Calculated properties

mBEEF gives Ti2NbAl3 (space group P-3m1) an electronic density of states near the Fermi level (within about 0.2 eV) of 0.599 states/eV per atom. DFT-PBEsol predicts that NbWC (space group P4/nmm) has an electronic density of states near the Fermi level (within about 0.2 eV) of 0.497 states/eV per atom, a VRH shear modulus G of 157.9 GPa, an E_VRH of 402.2 GPa, an elastic tensor component C11 of 474.0 GPa, an elastic tensor component C12 of 197.5 GPa and an elastic tensor component C13 of 193.3 GPa. hybrid DFT (HSE06) predicts that SnTi₃ (space group Pm-3m) (biaxial ε_∥ = -0.8%, (001) plane) has an electronic density of states near the Fermi level (within about 0.2 eV) of 0.761 states/eV per atom, a Fermi velocity averaged over the Fermi surface of 2.597 10⁵ m/s, an E_strain of 0.438 meV atom⁻¹ and a half-trace of the in-plane stress tensor (compression negative) of -0.730 GPa. WC predicts that MoTi₂In (space group P4/mmm) has an electronic density of states near the Fermi level (within about 0.2 eV) of 0.731 states/eV per atom and a Fermi velocity averaged over the Fermi surface of 3.125 10⁵ m/s. rSCAN predicts that CuAg (space group Pm-3m) has an electronic density of states near the Fermi level (within about 0.2 eV) of 0.280 states/eV per atom and a Fermi velocity averaged over the Fermi surface of 13.04 10⁵ m/s. r2SCAN-L predicts that VNb4 (space group R-3m) has an electronic density of states near the Fermi level (within about 0.2 eV) of 1.633 states/eV per atom. revTPSS predicts that W₅HfTa₂ (space group P-4m2) has an electronic density of states near the Fermi level (within about 0.2 eV) of 0.714 states/eV per atom. DFT (LDA) predicts that Ti6PdSb (space group Pm-3) has an electronic density of states near the Fermi level (within about 0.2 eV) of 1.029 states/eV per atom. hybrid DFT (HSE06) predicts that ZrScP₂ (space group R-3m) has an electronic density of states near the Fermi level (within about 0.2 eV) of 0.326 states/eV per atom and a Fermi velocity averaged over the Fermi surface of 7.335 10⁵ m/s. DFT (r2SCAN) predicts that CdTi₂C (space group P6₃/mmc) has an electronic density of states near the Fermi level (within about 0.2 eV) of 0.530 states/eV per atom. r2SCAN+SOC predicts that InY₂ (space group P6₃/mmc) (-1.2% uniaxial deformation along [1-100]) has an electronic density of states near the Fermi level (within about 0.2 eV) of 1.290 states/eV per atom, an E_strain of 0.655 meV atom⁻¹ and a σ_uniaxial (tensile > 0) of -0.653 GPa. hybrid DFT (HSE06) gives Bi₃Ba₂ (space group Immm) (biaxial ε_∥ = -2%, (001) plane) an electronic density of states near the Fermi level (within about 0.2 eV) of 0.330 states/eV per atom, an E_strain of 8.778 meV atom⁻¹ and a half-trace of the in-plane stress tensor (compression negative) of -1.898 GPa. DFT (r2SCAN) gives ordered LaYP₀.₅Sb₀.₅Bi (space group P2/m) (under biaxial strain of +2.4% in the (100) plane, other dimensions fixed) an electronic density of states near the Fermi level (within about 0.2 eV) of 0.102 states/eV per atom, an E_strain of 14.85 meV atom⁻¹ and a half-trace of the in-plane stress tensor (compression negative) of 3.015 GPa. hybrid DFT (HSE06) predicts that Ti₂WHfC₄ (space group R3m) has an electronic density of states near the Fermi level (within about 0.2 eV) of 0.164 states/eV per atom. hybrid DFT (HSE06) predicts that NbMo2Al (space group Ama2) has an electronic density of states near the Fermi level (within about 0.2 eV) of 0.493 states/eV per atom. OFR2 predicts that CrTi₂H₂ (space group I4/mmm) has an electronic density of states near the Fermi level (within about 0.2 eV) of 0.639 states/eV per atom. DFT (LDA) predicts that KCsSbF₆ (space group P3m1) has an electronic density of states near the Fermi level (within about 0.2 eV) of 0.444 states/eV per atom. TPSS predicts that Ti₄O₂PSe (space group P-6m2) (fixed Ti₄C₂PSe cell) has an electronic density of states near the Fermi level (within about 0.2 eV) of 0.709 states/eV per atom. optB88-vdW predicts that RuTa₅ (space group Cmmm) (under uniaxial strain of +4.5% in the [100] direction, other dimensions fixed) has an electronic density of states near the Fermi level (within about 0.2 eV) of 0.808 states/eV per atom. DFT (r2SCAN) gives ZrTiZn4 (space group F-43m) (+2.25% biaxial strain in the (001) plane, other dimensions held) an electronic density of states near the Fermi level (within about 0.2 eV) of 0.389 states/eV per atom, a spin polarization ratio near the Fermi energy of 10.41 %, a maximum atom-resolved spin moment of 1.543 Bohr magnetons, an E_strain of 12.85 meV atom⁻¹ and a half-trace of the in-plane stress tensor (compression negative) of 5.519 GPa. DFT-PBEsol gives Sb₄AlNAs₄ (space group I-4) (-1% uniaxial deformation along [110]) an electronic density of states near the Fermi level (within about 0.2 eV) of 0.205 states/eV per atom, an E_strain of 0.257 meV atom⁻¹ and a σ_uniaxial (tensile > 0) of -0.327 GPa. DFT (r2SCAN) gives IrSc₂Mg (space group P4/mmm) an electronic density of states near the Fermi level (within about 0.2 eV) of 0.551 states/eV per atom, an isotropically averaged Drude plasma energy of 4.316 eV, a basal-plane Drude plasma energy ħω_p of 3.989 eV, a ħω_p,c of 4.905 eV, a ρ_0λ averaged over transport directions of 14.75 10⁻¹⁶ Ω m² and a basal-plane ρλ of 16.17 10⁻¹⁶ Ω m². DFT (r2SCAN) gives rock-salt InTe (biaxial ε_∥ = +1.2%, (111) plane) an electronic density of states near the Fermi level (within about 0.2 eV) of 0.488 states/eV per atom, a Fermi velocity averaged over the Fermi surface of 9.289 10⁵ m/s, an E_strain of 1.774 meV atom⁻¹ and a half-trace of the in-plane stress tensor (compression negative) of 0.745 GPa. HISS+SOC gives AlCa₂Ba (space group P4/mmm) (fixed BaCa₂Mg cell) (remark: doubtful) an electronic density of states near the Fermi level (within about 0.2 eV) of 0.939 states/eV per atom.